Relaxed structures from a DFT study of interstitial C near the interface of Al2O3 on 4H-SiC(0001)

They can include metastable forms and reference structures, such as a clean host or a free molecule. Learned potentials proposed many of the starting structures, and made any amorphous part.

A periodic cell (Al50C76H4O81Si75, charge -2), relaxed in r2SCAN:
286
Lattice="11.0974 0 0 -0.4268 11.0892 0 0.2194 0.2714 24.2736" pbc="T T T"
C 8.159 0.771 0.11
C 10.311 3.057 0.209
C 7.299 3.725 0.206
C 4.259 4.424 0.174
C 6.469 6.631 0.227
C 0.418 8.186 0.207
C 5.574 9.598 0.192
C 0.035 0.064 0.285
C 5.16 1.494 0.308
C 3.405 7.491 0.29
C 8.658 8.887 0.263
C 2.569 10.466 0.25
C 2.195 2.313 0.359
C 1.273 5.214 0.364
C 9.443 5.958 0.425
Si 6.471 0.242 0.793
Si 8.59 2.495 0.775
Si 5.59 3.25 0.827
Si 4.721 6.17 0.764
Si 6.877 8.374 0.795
Si 8.979 10.661 0.848
Si 0.443 1.816 0.867
Si 7.715 5.425 0.897
Si 1.681 6.993 0.864
Si 3.903 9.191 0.889
Si 0.859 9.878 0.868
Si 3.472 1.052 0.961
Si 2.617 4.032 0.992
Si 10.688 4.715 1.037
Si 9.899 7.677 0.984
C 6.457 0.277 2.72
C 8.588 2.5 2.718
C 5.59 3.25 2.741
C 4.722 6.206 2.706
C 6.894 8.417 2.717
C 3.46 1.039 2.814
C 0.478 1.781 2.769
C 2.604 4.003 2.841
C 7.721 5.45 2.786
C 1.734 6.945 2.775
C 9.869 7.685 2.84
C 3.875 9.188 2.77
C 0.903 9.906 2.768
C 9.008 10.647 2.752
C 10.705 4.719 2.873
Si 1.745 0.539 3.41
Si 9.858 1.282 3.388
Si 6.881 2.009 3.358
Si 3.901 2.768 3.426
Si 8.985 4.213 3.426
Si 6.006 4.976 3.383
Si 3.033 5.738 3.411
Si 8.149 7.183 3.405
Si 5.172 7.93 3.354
Si 2.173 8.672 3.405
Si 10.288 9.422 3.411
Si 7.304 10.143 3.375
Si 4.331 10.893 3.405
Si 0.897 3.489 3.454
Si 0.047 6.456 3.457
C 1.754 0.539 5.302
C 9.865 1.285 5.292
C 6.877 2.014 5.27
C 3.896 2.76 5.311
C 0.905 3.491 5.331
C 9.001 4.227 5.314
C 6.013 4.978 5.282
C 3.037 5.723 5.304
C 0.049 6.453 5.332
C 8.151 7.192 5.296
C 5.17 7.933 5.265
C 2.18 8.67 5.298
C 10.292 9.423 5.3
C 7.304 10.147 5.277
C 4.32 10.892 5.295
Si 6.455 0.291 5.915
Si 3.464 1.032 5.929
Si 0.477 1.766 5.941
Si 8.575 2.505 5.929
Si 5.607 3.252 5.92
Si 2.615 3.993 5.939
Si 10.714 4.724 5.946
Si 7.722 5.468 5.923
Si 4.745 6.213 5.92
Si 1.758 6.947 5.942
Si 9.86 7.694 5.927
Si 6.874 8.426 5.916
Si 3.892 9.163 5.918
Si 0.903 9.902 5.931
Si 9.008 10.65 5.921
C 6.45 0.288 7.799
C 3.466 1.032 7.811
C 0.486 1.766 7.825
C 8.574 2.509 7.816
C 5.613 3.257 7.804
C 2.619 3.99 7.821
C 10.719 4.725 7.824
C 7.734 5.476 7.8
C 4.751 6.213 7.804
C 1.76 6.938 7.821
C 9.864 7.7 7.8
C 6.876 8.428 7.799
C 3.889 9.164 7.808
C 0.909 9.894 7.812
C 9.01 10.653 7.805
Si 5.178 1.53 8.439
Si 10.286 2.991 8.447
Si 4.331 4.486 8.445
Si 9.438 5.979 8.442
Si 8.58 8.929 8.446
Si 10.728 11.122 8.448
Si 8.145 0.781 8.453
Si 2.2 2.266 8.467
Si 7.313 3.767 8.465
Si 1.335 5.213 8.464
Si 6.461 6.702 8.453
Si 3.467 7.438 8.45
Si 0.475 8.165 8.452
Si 5.598 9.652 8.453
Si 2.611 10.4 8.458
C 8.128 0.779 10.348
C 5.18 1.54 10.306
C 10.279 2.981 10.323
C 4.336 4.484 10.327
C 9.454 5.999 10.303
C 6.469 6.704 10.331
C 3.46 7.43 10.338
C 0.484 8.149 10.338
C 8.58 8.943 10.323
C 5.589 9.643 10.342
C 10.739 11.109 10.33
C 2.216 2.272 10.38
C 7.323 3.793 10.371
C 1.337 5.197 10.361
C 2.61 10.403 10.356
Si 0.488 1.758 10.92
Si 8.558 2.507 10.923
Si 10.693 4.731 10.935
Si 4.77 6.211 10.944
Si 9.009 10.662 10.945
Si 6.409 0.277 10.983
Si 3.501 1.038 10.991
Si 5.619 3.261 10.954
Si 2.644 4.006 10.981
Si 7.784 5.542 11.034
Si 1.759 6.913 10.97
Si 9.858 7.717 10.966
Si 6.877 8.424 10.995
Si 3.885 9.146 10.951
Si 0.91 9.859 10.968
H 0.517 1.719 12.392
H 4.747 6.202 12.431
O 10.567 4.716 12.509
O 6.189 0.261 12.597
O 8.457 2.473 12.575
O 5.608 3.211 12.595
O 2.807 4.075 12.637
O 1.855 6.881 12.626
O 9.751 7.901 12.61
O 6.918 8.312 12.592
O 3.78 9.211 12.594
O 0.874 9.62 12.605
O 9.121 10.769 12.574
O 3.64 1.042 12.656
O 7.985 5.743 12.652
Al 4.262 10.758 13.447
Al 8.123 7.457 13.564
Al 9.392 4.173 13.691
Al 1.969 8.468 13.729
Al 10.238 9.432 13.725
Al 9.649 1.084 13.809
Al 6.944 2.452 13.794
Al 3.941 2.907 13.774
Al 2.576 5.486 13.921
O 10.409 2.691 14.123
O 10.633 11.152 14.388
O 8.026 1.051 14.622
O 7.794 3.836 14.592
O 8.733 8.939 14.614
O 2.679 10.068 14.598
O 5.368 2.102 14.661
O 3.984 4.552 14.748
O 2.865 7.142 14.745
O 1.191 4.751 14.831
O 0.427 8.591 14.814
C 2.589 1.919 15.05
O 9.711 5.391 15.004
Al 1.241 11.22 14.951
Al 0.766 2.949 15.124
O 5.102 10.514 15.113
O 7.557 6.889 15.225
Al 7.862 5.198 15.748
Al 6.658 11.237 15.772
Al 0.09 5.619 15.902
Al 4.639 1.429 16.136
Al 3.805 9.669 16.097
Al 8.141 8.42 16.211
O 2.116 2.805 16.292
Al 4.49 4.497 16.427
Al 2.903 7.213 16.499
O 10.718 2.305 16.576
O 0.607 10.689 16.619
O 6.281 4.492 16.74
Al 0.405 8.639 16.651
O 1.037 6.862 16.801
O 4.561 8.057 16.811
O 6.34 1.33 16.891
O 2.316 8.904 16.894
O 7.34 10.02 16.871
O 9.708 8.472 17.15
O 3.453 11.153 17.069
O 4.373 2.877 17.275
O 8.842 5.114 17.29
O 3.274 5.606 17.275
Al 11.224 0.915 17.504
O 0.22 4.689 17.467
Al 6.666 2.922 17.681
Al 9.909 3.563 17.671
O 7.298 7.466 17.713
Al 2.749 2.503 17.887
Al 1.931 10.528 17.918
O 8.396 2.662 18.067
Al 1.683 5.38 18.234
Al 5.643 7.801 18.202
O 1.709 1.158 18.406
Al 8.642 6.495 18.354
O 9.61 11.212 18.544
O 0.556 9.116 18.631
Al 7.113 10.327 18.672
O 5.55 9.462 18.923
O 2.163 3.728 19.012
Al 9.876 9.102 18.973
O 10.528 2.683 19.214
Al 9.094 1.501 19.364
O 6.151 3.483 19.392
O 9.824 7.254 19.422
O 2.684 10.004 19.399
O 5.374 6.468 19.508
O 7.436 0.782 19.563
O 8.167 9.28 19.605
O 4.703 1.075 19.696
O 1.596 6.497 19.653
Al 4.321 10.454 19.734
O 8.144 5.524 19.767
Al 1.756 8.439 19.828
Al 6.485 5.118 19.931
Al 0.97 2.854 20.015
Al 5.855 2.09 20.482
O 3.335 8.085 20.614
Al 9.426 6.288 20.915
O 1.47 1.414 21.033
Al 4.418 6.874 21.027
O 10.185 9.716 20.959
O 9.608 1.189 21.203
O 0.68 4.174 21.166
Al 1.485 5.817 21.375
Al 8.501 9.179 21.391
Al 11.14 0.295 21.473
O 1.343 9.086 21.529
O 4.498 10.204 21.501
O 4.418 2.648 21.637
O 3.39 5.478 21.58
O 11 6.839 21.75
O 8.269 7.389 21.713
O 7.183 2.331 21.809
O 6.456 5.138 21.781
O 5.701 7.83 21.883
Al 3.009 1.47 22.021
O 9.247 4.68 22.02
Al 3.005 9.306 22.045
O 7.259 10.333 21.985
Al 8.241 0.931 22.344
Al 7.654 3.942 22.505
Al -0.029 8.531 22.52
Al 5.755 9.548 22.506
Al 3.891 4.089 22.614
Al 6.881 6.756 22.567
Al 10.852 4.177 22.705
O 2.726 10.987 23.005
O 0.34 0.291 23.137
O 3.473 8.018 23.145
O 9.346 9.117 23.125
O 2.582 2.799 23.166
O 1.225 5.241 23.208
H 5.348 1.764 23.488
H 9.718 6.274 23.611

A periodic cell (Al50C76H4O81Si75, charge -1, net moment 1 μB), relaxed in r2SCAN:
286
Lattice="11.0974 0 0 -0.4268 11.0892 0 0.2194 0.2714 24.2736" pbc="T T T"
C 8.166 0.77 0.113
C 10.322 3.051 0.203
C 7.31 3.725 0.205
C 4.266 4.419 0.172
C 6.476 6.63 0.232
C 0.43 8.183 0.209
C 5.581 9.597 0.194
C 0.046 0.061 0.292
C 5.167 1.492 0.31
C 3.414 7.486 0.286
C 8.67 8.887 0.26
C 2.577 10.46 0.268
C 2.202 2.31 0.371
C 1.282 5.21 0.362
C 9.45 5.955 0.422
Si 6.478 0.24 0.798
Si 8.6 2.493 0.776
Si 5.599 3.248 0.826
Si 4.728 6.165 0.765
Si 6.885 8.373 0.796
Si 8.988 10.659 0.849
Si 0.45 1.812 0.875
Si 7.724 5.423 0.9
Si 1.691 6.987 0.866
Si 3.912 9.184 0.894
Si 0.867 9.874 0.88
Si 3.481 1.05 0.971
Si 2.625 4.029 0.996
Si 10.695 4.711 1.033
Si 9.907 7.673 0.984
C 6.462 0.274 2.723
C 8.595 2.497 2.718
C 5.596 3.246 2.741
C 4.728 6.201 2.707
C 6.901 8.413 2.717
C 3.466 1.035 2.82
C 0.483 1.777 2.775
C 2.61 4 2.844
C 7.727 5.446 2.788
C 1.741 6.941 2.775
C 9.875 7.681 2.84
C 3.881 9.181 2.773
C 0.909 9.901 2.775
C 9.014 10.643 2.753
C 10.712 4.714 2.871
Si 1.75 0.535 3.414
Si 9.862 1.278 3.39
Si 6.887 2.006 3.358
Si 3.907 2.765 3.428
Si 8.992 4.209 3.426
Si 6.012 4.971 3.384
Si 3.039 5.734 3.413
Si 8.155 7.179 3.406
Si 5.178 7.924 3.355
Si 2.179 8.666 3.407
Si 10.293 9.417 3.413
Si 7.309 10.139 3.375
Si 4.337 10.888 3.408
Si 0.903 3.486 3.455
Si 0.052 6.451 3.456
C 1.757 0.534 5.305
C 9.868 1.28 5.294
C 6.88 2.009 5.271
C 3.9 2.755 5.314
C 0.909 3.487 5.332
C 9.005 4.222 5.315
C 6.017 4.973 5.284
C 3.041 5.719 5.308
C 0.053 6.448 5.333
C 8.156 7.187 5.298
C 5.174 7.926 5.267
C 2.184 8.665 5.301
C 10.295 9.417 5.302
C 7.307 10.14 5.278
C 4.323 10.885 5.297
Si 6.457 0.284 5.912
Si 3.468 1.027 5.928
Si 0.479 1.762 5.94
Si 8.578 2.501 5.928
Si 5.611 3.248 5.92
Si 2.619 3.988 5.939
Si 10.717 4.719 5.945
Si 7.726 5.463 5.923
Si 4.749 6.207 5.923
Si 1.761 6.942 5.943
Si 9.864 7.689 5.927
Si 6.877 8.419 5.916
Si 3.896 9.157 5.918
Si 0.906 9.897 5.93
Si 9.01 10.643 5.919
C 6.449 0.28 7.798
C 3.468 1.028 7.812
C 0.485 1.762 7.825
C 8.575 2.503 7.817
C 5.614 3.251 7.807
C 2.62 3.984 7.824
C 10.72 4.72 7.827
C 7.737 5.469 7.804
C 4.752 6.205 7.811
C 1.76 6.934 7.825
C 9.867 7.693 7.803
C 6.876 8.418 7.803
C 3.892 9.156 7.81
C 0.91 9.889 7.814
C 9.01 10.645 7.804
Si 8.143 0.773 8.444
Si 5.182 1.522 8.434
Si 10.286 2.987 8.445
Si 4.331 4.478 8.447
Si 9.441 5.974 8.442
Si 8.58 8.919 8.441
Si 10.727 11.119 8.441
Si 2.199 2.26 8.463
Si 7.312 3.76 8.462
Si 1.336 5.208 8.462
Si 6.463 6.692 8.456
Si 3.469 7.431 8.45
Si 0.477 8.164 8.454
Si 5.599 9.643 8.453
Si 2.614 10.394 8.451
C 8.121 0.769 10.338
C 5.185 1.531 10.304
C 10.274 2.977 10.327
C 4.332 4.472 10.337
C 9.457 5.995 10.308
C 6.471 6.688 10.342
C 3.459 7.42 10.343
C 8.577 8.93 10.319
C 10.732 11.107 10.324
C 2.21 2.264 10.38
C 7.319 3.783 10.376
C 1.336 5.193 10.361
C 0.485 8.154 10.35
C 5.588 9.63 10.35
C 2.614 10.398 10.35
Si 0.481 1.753 10.916
Si 8.551 2.493 10.908
Si 10.698 4.726 10.935
Si 4.767 6.2 10.949
Si 3.881 9.137 10.947
Si 9 10.65 10.918
Si 6.407 0.265 10.986
Si 3.504 1.032 10.974
Si 5.614 3.249 10.954
Si 2.634 3.996 10.979
Si 7.791 5.525 11.029
Si 1.755 6.908 10.966
Si 9.859 7.715 10.968
Si 6.877 8.409 10.995
Si 0.912 9.874 10.959
H 0.495 1.706 12.393
H 4.74 6.189 12.438
O 10.59 4.718 12.514
O 6.187 0.245 12.606
O 3.66 1.046 12.637
O 8.429 2.44 12.565
O 5.589 3.186 12.607
O 2.776 4.052 12.645
O 1.837 6.883 12.628
O 9.748 7.908 12.62
O 6.917 8.275 12.593
O 3.761 9.198 12.599
O 0.889 9.695 12.611
O 9.082 10.752 12.552
O 8.03 5.686 12.665
Al 4.258 10.764 13.456
Al 9.323 4.251 13.639
Al 8.12 7.446 13.575
Al 9.572 1.126 13.738
Al 3.934 2.875 13.729
Al 2.023 8.487 13.683
Al 10.158 9.472 13.696
Al 6.912 2.45 13.799
Al 2.544 5.466 13.929
O 10.32 2.727 14.115
O 10.494 11.185 14.399
O 7.99 1.069 14.612
O 7.755 3.847 14.591
O 8.707 8.927 14.623
O 2.735 10.084 14.587
O 5.313 2.085 14.692
O 3.944 4.513 14.748
O 2.848 7.137 14.737
O 0.462 8.783 14.798
Al 1.115 11.041 14.832
C 2.445 1.837 14.86
O 1.169 4.721 14.897
O 9.699 5.408 14.999
Al 0.549 3.009 15.202
O 7.539 6.879 15.229
O 5.124 10.572 15.181
Al 7.86 5.2 15.757
Al 6.723 11.226 15.794
Al 0.061 5.655 15.927
O 2.035 2.505 16.123
Al 3.792 9.711 16.104
Al 4.838 1.418 16.247
Al 8.129 8.411 16.227
Al 4.5 4.514 16.41
Al 2.878 7.245 16.488
O 10.646 2.367 16.619
Al 0.383 8.684 16.644
O 0.57 10.722 16.599
O 1.001 6.93 16.738
O 6.285 4.493 16.761
O 4.538 8.089 16.821
O 6.462 1.374 16.943
O 2.306 8.955 16.88
O 7.369 10.021 16.893
O 3.366 11.269 16.988
O 4.303 2.881 17.188
O 3.259 5.62 17.246
O 9.701 8.473 17.156
O 8.863 5.145 17.295
Al 11.173 0.928 17.488
O 0.247 4.719 17.484
Al 6.741 2.984 17.745
O 7.284 7.469 17.71
Al 2.708 2.437 17.784
Al 9.917 3.624 17.762
Al 1.887 10.546 17.91
O 8.424 2.731 18.172
Al 5.632 7.823 18.213
Al 1.731 5.354 18.265
O 1.651 1.163 18.411
Al 8.636 6.523 18.369
O 9.572 11.233 18.536
O 0.559 9.145 18.625
Al 7.147 10.341 18.7
O 2.184 3.681 18.931
O 5.564 9.489 18.913
Al 9.883 9.095 19.001
O 10.56 2.695 19.244
Al 9.114 1.52 19.417
O 6.127 3.512 19.403
O 9.843 7.251 19.426
O 2.708 10.021 19.352
O 5.368 6.491 19.517
O 7.462 0.792 19.586
O 4.758 1.08 19.619
O 1.629 6.5 19.644
O 8.171 9.258 19.616
Al 4.336 10.464 19.745
O 8.14 5.537 19.767
Al 1.774 8.464 19.825
Al 1.024 2.823 20.005
Al 6.479 5.145 19.954
Al 5.851 2.096 20.486
O 3.349 8.116 20.61
Al 9.442 6.286 20.925
O 10.188 9.725 20.939
O 1.496 1.392 21.035
Al 4.42 6.898 21.05
O 9.629 1.197 21.226
O 0.74 4.159 21.151
Al 1.506 5.818 21.382
Al 8.513 9.178 21.408
Al 11.155 0.289 21.487
O 1.351 9.112 21.519
O 4.501 10.231 21.508
O 4.406 2.623 21.63
O 3.408 5.48 21.575
O 11.028 6.845 21.739
O 8.287 7.386 21.724
O 7.19 2.341 21.804
O 6.47 5.149 21.792
O 5.719 7.848 21.884
O 9.28 4.67 22.002
O 7.27 10.339 21.985
Al 2.999 1.46 22.061
Al 3.01 9.317 22.062
Al 8.246 0.938 22.355
Al 7.675 3.948 22.507
Al -0.005 8.525 22.532
Al 5.764 9.565 22.511
Al 3.895 4.082 22.615
Al 6.891 6.767 22.579
Al 10.885 4.153 22.691
O 2.732 10.979 23.023
O 0.371 0.295 23.145
O 3.478 8.005 23.134
O 9.367 9.126 23.12
O 2.58 2.802 23.175
O 1.239 5.237 23.203
H 5.356 1.757 23.49
H 9.724 6.267 23.608

A periodic cell (Al50C76H4O81Si75, net moment 2 μB), relaxed in r2SCAN:
286
Lattice="11.0974 0 0 -0.4268 11.0892 0 0.2194 0.2714 24.2736" pbc="T T T"
C 8.166 0.781 0.124
C 10.316 3.061 0.214
C 7.304 3.731 0.21
C 4.269 4.421 0.172
C 6.472 6.639 0.222
C 0.428 8.188 0.212
C 5.574 9.612 0.177
C 0.046 0.074 0.29
C 5.164 1.498 0.311
C 3.416 7.496 0.264
C 8.669 8.897 0.255
C 2.574 10.461 0.281
C 2.201 2.319 0.374
C 1.281 5.217 0.374
C 9.449 5.961 0.424
Si 6.474 0.248 0.803
Si 8.596 2.504 0.788
Si 5.598 3.252 0.836
Si 4.728 6.171 0.758
Si 6.881 8.383 0.784
Si 0.448 1.822 0.881
Si 7.72 5.432 0.898
Si 1.694 6.996 0.864
Si 3.912 9.189 0.892
Si 0.862 9.88 0.883
Si 8.99 10.666 0.852
Si 3.481 1.055 0.977
Si 2.627 4.036 1
Si 10.695 4.72 1.047
Si 9.903 7.68 0.986
C 6.463 0.276 2.722
C 8.596 2.501 2.722
C 5.597 3.248 2.744
C 4.729 6.205 2.7
C 6.902 8.418 2.707
C 3.467 1.038 2.822
C 0.487 1.783 2.776
C 2.613 4.004 2.846
C 7.728 5.451 2.784
C 1.746 6.945 2.772
C 9.877 7.685 2.839
C 3.884 9.182 2.768
C 0.909 9.905 2.774
C 9.019 10.647 2.751
C 10.713 4.719 2.878
Si 1.752 0.537 3.417
Si 9.866 1.282 3.392
Si 6.889 2.007 3.361
Si 3.909 2.767 3.432
Si 8.993 4.213 3.429
Si 6.014 4.974 3.381
Si 3.043 5.738 3.413
Si 8.156 7.182 3.402
Si 5.181 7.926 3.351
Si 2.182 8.669 3.407
Si 10.295 9.419 3.415
Si 7.313 10.141 3.372
Si 4.338 10.889 3.407
Si 0.906 3.489 3.459
Si 0.057 6.455 3.458
C 1.762 0.532 5.307
C 9.875 1.277 5.293
C 6.886 2.006 5.27
C 3.905 2.753 5.315
C 0.914 3.485 5.335
C 9.011 4.221 5.315
C 6.023 4.972 5.281
C 3.046 5.718 5.308
C 0.06 6.446 5.334
C 8.162 7.186 5.294
C 5.179 7.924 5.262
C 2.189 8.662 5.3
C 10.302 9.414 5.302
C 7.313 10.138 5.273
C 4.327 10.883 5.294
Si 6.462 0.28 5.907
Si 3.473 1.024 5.928
Si 0.485 1.759 5.942
Si 8.586 2.498 5.923
Si 5.617 3.246 5.916
Si 2.625 3.986 5.939
Si 10.724 4.716 5.947
Si 7.733 5.462 5.918
Si 4.756 6.205 5.919
Si 1.766 6.94 5.944
Si 9.871 7.686 5.926
Si 6.882 8.416 5.911
Si 3.901 9.154 5.915
Si 0.912 9.893 5.931
Si 9.017 10.639 5.915
C 6.456 0.27 7.79
C 3.476 1.021 7.813
C 0.495 1.755 7.83
C 8.588 2.494 7.811
C 5.625 3.246 7.803
C 2.629 3.976 7.824
C 10.732 4.712 7.831
C 7.75 5.465 7.798
C 4.761 6.199 7.808
C 1.768 6.926 7.83
C 9.877 7.685 7.804
C 6.883 8.41 7.798
C 3.898 9.149 7.808
C 0.919 9.882 7.816
C 9.02 10.635 7.8
Si 8.15 0.763 8.428
Si 5.193 1.515 8.426
Si 10.297 2.979 8.447
Si 7.33 3.754 8.444
Si 4.34 4.472 8.439
Si 9.454 5.966 8.442
Si 6.473 6.683 8.449
Si 3.477 7.423 8.446
Si 8.587 8.908 8.434
Si 5.606 9.633 8.446
Si 10.736 11.11 8.439
Si 2.209 2.252 8.466
Si 1.349 5.197 8.465
Si 0.485 8.157 8.458
Si 2.622 10.387 8.451
C 8.128 0.752 10.314
C 5.202 1.525 10.297
C 10.286 2.967 10.336
C 4.346 4.462 10.331
C 9.478 5.982 10.314
C 6.486 6.67 10.338
C 3.469 7.406 10.341
C 8.581 8.912 10.313
C 5.592 9.614 10.344
C 10.739 11.094 10.326
C 2.222 2.252 10.39
C 7.346 3.775 10.353
C 1.359 5.174 10.371
C 0.495 8.143 10.362
C 2.624 10.391 10.353
Si 0.49 1.738 10.923
Si 8.558 2.47 10.889
Si 5.647 3.246 10.905
Si 10.72 4.714 10.941
Si 4.781 6.189 10.942
Si 3.885 9.123 10.938
Si 9 10.634 10.89
Si 6.418 0.249 10.975
Si 3.523 1.026 10.978
Si 2.66 3.976 10.989
Si 7.812 5.511 11.02
Si 1.768 6.892 10.966
Si 9.865 7.705 10.969
Si 6.879 8.392 10.987
Si 0.922 9.867 10.967
H 0.497 1.679 12.401
H 4.752 6.177 12.432
O 8.404 2.374 12.538
O 10.654 4.725 12.53
O 9.044 10.72 12.528
O 6.194 0.202 12.59
O 3.702 1.047 12.631
O 5.678 3.244 12.565
O 1.857 6.859 12.633
O 9.729 7.898 12.628
O 6.897 8.239 12.586
O 3.74 9.169 12.601
O 0.899 9.688 12.624
O 2.85 4.028 12.677
O 8.067 5.664 12.665
Al 4.25 10.754 13.422
Al 8.088 7.417 13.577
Al 2.08 8.476 13.644
Al 9.52 1.1 13.708
Al 4.211 3.062 13.67
Al 9.368 4.31 13.65
Al 10.037 9.46 13.669
Al 7.016 2.488 13.81
Al 2.564 5.458 13.951
O 10.242 2.712 14.082
O 10.368 11.134 14.424
O 7.986 1.08 14.639
O 7.823 3.884 14.595
O 8.633 8.908 14.62
O 2.709 10.065 14.598
O 5.486 2.249 14.715
O 4.022 4.579 14.763
O 2.835 7.126 14.75
O 0.43 8.874 14.823
C 1.969 1.626 14.885
O 3.21 1.961 14.94
Al 0.93 10.721 14.851
O 1.265 4.593 14.998
Al 0.513 2.925 15.085
O 9.802 5.374 15.052
O 5.078 10.63 15.137
O 7.567 6.839 15.248
Al 7.081 0.188 15.8
Al 7.922 5.188 15.792
Al 0.145 5.565 16.027
Al 4.71 1.49 16.137
Al 3.795 9.71 16.093
Al 8.087 8.417 16.234
Al 4.502 4.508 16.459
Al 2.836 7.241 16.507
O 10.826 2.451 16.639
O 0.973 6.958 16.665
Al 0.329 8.653 16.695
O 0.509 10.685 16.662
O 6.303 4.473 16.796
O 4.526 8.085 16.809
O 2.299 8.955 16.899
O 7.314 10.051 16.888
O 6.359 1.399 16.955
O 3.429 11.23 17.024
O 4.157 2.893 17.195
O 9.645 8.461 17.18
O 8.944 5.155 17.327
O 3.272 5.622 17.297
Al 0.179 1.004 17.552
Al 6.794 2.968 17.726
O 0.372 4.731 17.657
O 7.253 7.48 17.72
Al 10.005 3.648 17.805
Al 1.903 10.536 17.856
O 8.486 2.715 18.148
Al 5.597 7.828 18.216
O 1.813 1.201 18.337
Al 1.904 5.206 18.437
Al 8.643 6.562 18.369
O 9.612 11.273 18.544
Al 3.308 2.161 18.554
O 0.538 9.083 18.631
Al 7.085 10.363 18.682
O 5.506 9.529 18.893
Al 9.865 9.13 19.019
O 10.623 2.649 19.238
O 2.403 3.596 19.213
Al 9.119 1.514 19.419
O 6.126 3.497 19.386
O 2.63 10.084 19.378
O 4.58 1.217 19.497
O 5.338 6.497 19.52
O 9.808 7.293 19.461
O 7.348 0.851 19.575
O 8.14 9.332 19.614
O 1.685 6.473 19.699
Al 4.267 10.502 19.687
O 8.12 5.554 19.754
Al 1.758 8.457 19.831
Al 6.461 5.154 19.943
Al 1.026 2.851 20.089
Al 5.903 2.072 20.468
O 3.384 8.189 20.571
Al 9.415 6.304 20.934
O 10.179 9.745 20.924
O 1.509 1.379 21.029
Al 4.399 6.931 21.064
O 9.606 1.203 21.213
O 0.679 4.189 21.177
Al 1.491 5.826 21.434
Al 8.502 9.204 21.41
O 4.501 10.356 21.449
Al 11.139 0.292 21.487
O 1.346 9.084 21.527
O 4.414 2.574 21.618
O 3.41 5.497 21.605
O 8.266 7.416 21.723
O 7.191 2.356 21.804
O 6.443 5.166 21.783
O 11.006 6.845 21.752
O 5.714 7.902 21.858
O 9.243 4.696 22.008
Al 3.008 9.352 22.04
O 7.264 10.38 21.977
Al 2.974 1.453 22.119
Al 8.249 0.963 22.387
Al 7.648 3.972 22.518
Al -0.008 8.513 22.55
Al 5.746 9.62 22.485
Al 3.922 4.079 22.614
Al 6.866 6.8 22.569
Al 10.839 4.194 22.723
O 2.733 10.969 23.031
O 0.384 0.354 23.139
O 3.495 8.037 23.106
O 9.373 9.155 23.111
O 2.584 2.824 23.173
O 1.224 5.25 23.218
H 5.357 1.762 23.491
H 9.723 6.278 23.61
